At the DFT (r2SCAN) level, ordered ZnSe₀.₂₅S₀.₇₅ in P-43m (remark: signs depend on the cell's orientation) shows a linear electro-optic coefficient r41 of 1.93 pm/V.